Simulation summary

We ran r²SCAN ΔSCF on an O atom (bonded to 3 Hf at 2.07 to 2.16 Å; 2.0 Å from the defect's centre; 3.6 Å into the monoclinic HfO2(010) from the electrode's outer plane) at an O vacancy (2.0 Å into the monoclinic HfO2(010) from the electrode's outer plane) in a stack of TiN(001)/m-HfO2(010)/TiN(001) stack (remark: atoms' shifts narrowly missed their lab check; one small model of the interface; the stack has a lower, rebuilt form; the shift's zero is unsure by a few tenths of an eV) and found that its core-level O 1s binding-energy shift (relative to the mean line 3 to 5.5 Å from the metal in the monoclinic HfO2(010) without the defect) is -0.32 eV.
We ran r²SCAN+rVV10 on TaCl5 adsorbed on chlorinated rutile TiO2(110), with 2.6 terminal Cl and 2.6 bridging Cl per nm² (coverage 0.87 per nm², intact) and found that its shortest bond from adsorbate Ta to surface Cl is 2.54 Å, its shortest bond from adsorbate Cl to surface Ti is 2.52 Å and its largest change in Ta-Cl bond length on adsorption is 0.280 Å.